Computed values

Cs3AgPo (space group P63/m) | r²SCAN+rVV10 | optical reflectivity R at 450 nm 20 % | optical reflectivity R at 550 nm 17 % | optical reflectivity R at 633 nm 14 % | optical reflectivity R at 650 nm 14 %
Sr2Pd4AuSb3 (space group P-4m2) | DFT (r2SCAN) | optical reflectivity R at 450 nm 44 % | optical reflectivity R at 550 nm 46 % | optical reflectivity R at 633 nm 57 % | optical reflectivity R at 650 nm 55 %
SnCuZr (space group Pnma) | DFT (r2SCAN) | optical reflectivity R at 450 nm 46 % | optical reflectivity R at 550 nm 45 % | optical reflectivity R at 633 nm 46 % | optical reflectivity R at 650 nm 47 %
Sc5As4S (space group Immm) | DFT (r2SCAN) | optical reflectivity R at 450 nm 39 % | optical reflectivity R at 550 nm 39 % | optical reflectivity R at 633 nm 37 % | optical reflectivity R at 650 nm 37 %
Al3AuCa3 (space group C2/m) | DFT (r2SCAN) | optical reflectivity R at 450 nm 49 % | optical reflectivity R at 550 nm 60 % | optical reflectivity R at 633 nm 61 % | optical reflectivity R at 650 nm 62 %
Sn2Ni7SiP2 (space group I4/mmm) | DFT (r2SCAN) | optical reflectivity R at 450 nm 58 % | optical reflectivity R at 550 nm 64 % | optical reflectivity R at 633 nm 63 % | optical reflectivity R at 650 nm 64 %
InCoTi (space group P-62m) | DFT (r2SCAN) | optical reflectivity R at 450 nm 58 % | optical reflectivity R at 550 nm 58 % | optical reflectivity R at 633 nm 58 % | optical reflectivity R at 650 nm 58 %
Zn2Au2Mg2Sc (space group R-3m) | DFT (r2SCAN) | optical reflectivity R at 450 nm 47 % | optical reflectivity R at 550 nm 50 % | optical reflectivity R at 633 nm 58 % | optical reflectivity R at 650 nm 61 %
ZnIr2Ge (space group P4/mmm) | DFT (r2SCAN) | optical reflectivity R at 450 nm 50 % | optical reflectivity R at 550 nm 51 % | optical reflectivity R at 633 nm 51 % | optical reflectivity R at 650 nm 52 %
YTeSe (space group Immm) | r²SCAN+rVV10 | optical reflectivity R at 450 nm 23 % | optical reflectivity R at 550 nm 36 % | optical reflectivity R at 633 nm 43 % | optical reflectivity R at 650 nm 43 %
In3RhMg2 (space group P63/mmc) | DFT (r2SCAN) | optical reflectivity R at 450 nm 63 % | optical reflectivity R at 550 nm 63 % | optical reflectivity R at 633 nm 60 % | optical reflectivity R at 650 nm 59 %
CoVB3 (space group Cmcm) | DFT (r2SCAN) | optical reflectivity R at 450 nm 53 % | optical reflectivity R at 550 nm 51 % | optical reflectivity R at 633 nm 55 % | optical reflectivity R at 650 nm 56 %
Ag2Ba3 (space group I4/mmm) | r²SCAN+rVV10 | optical reflectivity R at 450 nm 47 % | optical reflectivity R at 550 nm 32 % | optical reflectivity R at 633 nm 38 % | optical reflectivity R at 650 nm 41 %
Cu9Mn3Pr2As7 (space group P-6) | DFT (r2SCAN) | optical reflectivity R at 450 nm 49 % | optical reflectivity R at 550 nm 52 % | optical reflectivity R at 633 nm 53 % | optical reflectivity R at 650 nm 53 %
Nb5Te4 (space group I4/m) | DFT (r2SCAN) | optical reflectivity R at 450 nm 42 % | optical reflectivity R at 550 nm 48 % | optical reflectivity R at 633 nm 49 % | optical reflectivity R at 650 nm 49 %
AuCu2Sc (space group Pmmn) | DFT (r2SCAN) | optical reflectivity R at 450 nm 47 % | optical reflectivity R at 550 nm 47 % | optical reflectivity R at 633 nm 48 % | optical reflectivity R at 650 nm 49 %
BiSn3Pt4Ca2 (space group P-4m2) | DFT (r2SCAN) | optical reflectivity R at 450 nm 40 % | optical reflectivity R at 550 nm 56 % | optical reflectivity R at 633 nm 63 % | optical reflectivity R at 650 nm 63 %
MgSc3O (space group Cmcm) | DFT (r2SCAN) | optical reflectivity R at 450 nm 45 % | optical reflectivity R at 550 nm 46 % | optical reflectivity R at 633 nm 51 % | optical reflectivity R at 650 nm 52 %
CrMn (space group Pm-3m) | DFT (r2SCAN) | optical reflectivity R at 450 nm 42 % | optical reflectivity R at 550 nm 37 % | optical reflectivity R at 633 nm 37 % | optical reflectivity R at 650 nm 38 %
CaAlSn2 (space group I4/mmm) | DFT (r2SCAN) | optical reflectivity R at 450 nm 58 % | optical reflectivity R at 550 nm 52 % | optical reflectivity R at 633 nm 51 % | optical reflectivity R at 650 nm 51 %
GaZn8Ag2 (space group C2/m) | DFT (r2SCAN) | optical reflectivity R at 450 nm 80 % | optical reflectivity R at 550 nm 83 % | optical reflectivity R at 633 nm 85 % | optical reflectivity R at 650 nm 85 %
RhMg3Ba (space group Pm-3m) | DFT (r2SCAN) | optical reflectivity R at 450 nm 44 % | optical reflectivity R at 550 nm 45 % | optical reflectivity R at 633 nm 39 % | optical reflectivity R at 650 nm 39 %
RhFe4 (space group I4/mmm) | DFT (r2SCAN) | optical reflectivity R at 450 nm 54 % | optical reflectivity R at 550 nm 56 % | optical reflectivity R at 633 nm 53 % | optical reflectivity R at 650 nm 53 %
CdLi2Ge (space group Fm-3m) | DFT (r2SCAN) | optical reflectivity R at 450 nm 76 % | optical reflectivity R at 550 nm 75 % | optical reflectivity R at 633 nm 61 % | optical reflectivity R at 650 nm 58 %